{"compound": "tetragonal Ca₂CuZn₃Ge₄", "space_group": "P4̄m2", "method": "r²SCAN", "states at the Fermi level per eV per atom of its element (Ca 3d)": 0.20, "states at the Fermi level per eV per atom of its element (Cu 3d)": 0.13, "states at the Fermi level per eV per atom of its element (Zn 3d)": 0.014, "states at the Fermi level per eV per atom of its element (Ge 4s)": 0.042, "states at the Fermi level per eV per atom of its element (Ge 4p)": 0.36}
{"compound": "orthorhombic Cs₂RbInBi₂", "space_group": "Ibam", "method": "HSE06", "calculated band gap [eV]": 0.75}
{"compound": "orthorhombic V₂WAl", "space_group": "Ama2", "method": "r²SCAN", "magnetic moment [μB/atom]": 0.23}
{"compound": "orthorhombic ordered Na₀.₇₅Li₀.₂₅At", "space_group": "Cmmm", "method": "r2SCAN+rVV10 shifted to the HSE06 gap", "onset of direct absorption at 1 per μm [eV]": 3.46, "calculated onset above band gap [eV]": 0.02, "onset of direct absorption at 10 per μm [eV]": 4.46, "direct absorption at 589 nm [per μm]": 0.00, "efficiency of an ideal solar cell 0.5 μm thick by direct absorption [%]": 1.4}